Simulation summary

Task: estimate the r²SCAN result for W at a Σ = 13 (510)[001] symmetric tilt GB in body-centred cubic Mo (solute on the Mo site 3.5 Å away from the interface plane, boundary area of 0.76 nm² per solute atom) (remark: this method missed its lab check).
Answer: segregation energy from a substitutional site in bulk Mo (negative if bound) 0.04 eV

Task: estimate the RPBE result for Si at the Mo(110)/Ti(0001) coincidence interface (area per solute 1.05 nm², surface cell ratio 15:14, relative rotation 0.4°, residual Ti strain 1.4% / -0.6%) (remark: not checked against measurements; an idealized interface, with no sites tried inside the Ti; the partner has distorted).
Answer: segregation energy from a substitutional site in bulk Mo (negative if bound) (most stable site) -1.13 eV

Q: What does r²SCAN give for Al-segregated Mo(110)/TiN(001) coincidence interface (solute replacing the most compressed Mo atom, one per 0.84 nm², 12:10 surface-cell coincidence, 26.2° rotation, strain on TiN -1.9% and -4.1%) (remark: not checked against measurements; an idealized interface, with no sites tried inside the TiN)?
A: The segregation energy from a substitutional site in bulk Mo (negative if bound) is 0.10 eV.

Q: What does r²SCAN give for F at the coincidence interface of Mo(110) with O-terminated α-quartz SiO2(0001) (most stable interstitial site, one solute atom per 1.19 nm², matched at 17:6 surface cells, rotated by 4.7°, SiO2 strained by -0.9% and -4.3%) (remark: not checked against measurements; an idealized interface, with no sites tried inside the SiO2; the partner has distorted)?
A: The segregation energy from a substitutional site in bulk Mo (negative if bound) is -4.66 eV.

Q: What does GGA-PBEsol give for Mg at the coincidence interface of Mo(110) with β-Si3N4(0001) (one solute atom per 1.05 nm², matched at 15:2 surface cells, rotated by 19.5°, Si3N4 strained by 3.6% and 1.5%) (remark: not checked against measurements; an idealized interface, with no sites tried inside the Si3N4)?
A: The segregation energy from a substitutional site in bulk Mo (negative if bound) (most stable site) is -1.31 eV.

Q: What does r²SCAN give for Zr at the coincidence interface of Mo(110) with Al-terminated α-Al2O3(0001) (substituting on the most compressed Mo site, one solute atom per 0.77 nm², matched at 11:4 surface cells, rotated by 7.1°, Al2O3 strained by 2.4% and -3.9%) (remark: not checked against measurements; an idealized interface, with no sites tried inside the Al2O3; the cell's two interfaces act on each other across the thin layer)?
A: The segregation energy from a substitutional site in bulk Mo (negative if bound) is -0.53 eV.

Task: estimate the GGA-PBEsol result for F at the coincidence interface of Mo(110) with Si-terminated 3C-SiC(111) (one solute atom per 0.84 nm², matched at 6:5 surface cells, rotated by 19.5°, SiC strained by 2.3% and 0.2%) (remark: not checked against measurements; an idealized interface, with no sites tried inside the SiC).
Answer: segregation energy from a substitutional site in bulk Mo (negative if bound) (most stable site) -2.37 eV

Q: What does RPBE give for tungsten segregated at the Mo(110)∥N-terminated wz-AlN(0001̄) coincidence interface (one solute atom per 0.84 nm², with AlN strained 1.4% and -0.6% to fit a 6:5 surface-cell match at 19.5° rotation) (remark: not checked against measurements; an idealized interface, with no sites tried inside the AlN)?
A: The segregation energy from a substitutional site in bulk Mo (negative if bound) (most stable site) is 0.00 eV.